DFT results

* non-crystalline Ta2O5 (OH coverage 4.7 nm⁻²) carrying the O-Ru(dmpd)* fragment of O-H* + Ru(dmpd)2 → O-Ru(dmpd)* + Hdmpd, reaction Ru(dmpd)* + H2 → RuH(dmpd)* + H* (with that H on an atom that held the fragment), 1.27 nm² cell, gas at 10 Pa: transition-state theory on optB88-vdW//r2SCAN+rVV10 (remark: not checked against measurements; a lower path may exist; an unconfirmed saddle; one patch of a glass that a learned potential made; the adsorbed and transition states count from slightly different forms of the surface; the precursor's own reaction is doubtful; the slab has a lower form; with estimated vibrations) log k (base 10, k in s⁻¹) for the surface reaction from the adsorbed state at 250 °C 1.4